| crystal | case | functional | remark | result |
|---|---|---|---|---|
| outward diffusion of F at the Si/Ti-terminated C54-TiSi$_2$(131) surface | axes a < b < c, the most weakly bound atom of an adsorbed layer of 9.5 F atoms/nm² (7 per cell), with the others left on the surface, from its most stable site up to 2.15 Å deep to that on the surface | rev-vdW-DF2 | not checked against measurements; metastable, as a structure with a displaced host atom lies over 1 eV lower; rough, as the saddle is mainly a motion of other atoms; the saddle leads to a state with another adatom moved | ZPE(TS) − ZPE(IS) -0.02 eV; preexponential factor A at 300 °C 5.8e+12 s⁻¹ |
| near-surface diffusion of O deeper into Al/Ir-terminated IrAl(110) | most weakly bound O adatom at a coverage of 5.9 atoms/nm² (3 per cell), the rest remaining adsorbed, from its most stable surface site to its most stable subsurface site within 2.15 Å of the surface | rev-vdW-DF2 | not checked against measurements; rough, as the saddle is mainly a motion of other atoms; the saddle leads to a state with another adatom moved | ZPE(TS) − ZPE(IS) -0.02 eV |